Simulation summary

Mo_Nb in Al1 C1 Nb1 Zr1 (P63mc) (1 out of 8) was studied in PBEsol, where its density of states within about 0.4 eV of the Fermi level equals 0.372 states/eV per atom.